{"formula": "YRh2Zn2", "sg": "P4/mbm", "case": "(100) surface, 14.4 Å film", "xc": "hybrid DFT (HSE06)", "computed E_g [eV]": 0.00}
{"formula": "tantalum diselenide (TaSe₂)", "case": "Nb substitutional on Ta (NbTa) in a sheet, site fraction 1/12", "xc": "hybrid DFT (HSE06)", "remark": "doubtful: a reported test of magnetic order or of stability may not show what is said of it", "computed energy separation between the highest filled and lowest empty states [eV]": 0.105}